Computed values

PET-OMat-S (machine-learned potential) gives BaSr7Pb16 (Pm) (remark: without LO-TO splitting) an ω<sub>max</sub>(Γ) of 120 cm⁻¹.
DFT-r2SCAN predicts that Ta2RuCN2 (Pm) has a mean density of states in a window of roughly ±0.2 eV centred on E<sub>F</sub> of 0.487 states/eV per atom, a direction-averaged Drude plasma frequency of 2.963 eV and a ρ × λ (directional average) of 16.43 10⁻¹⁶ Ω m².